Calculated properties

With WC, we obtain for the (110) surface of FeNiZnSn (P4mm) (4.3 Å film) a work function of 4.24 eV.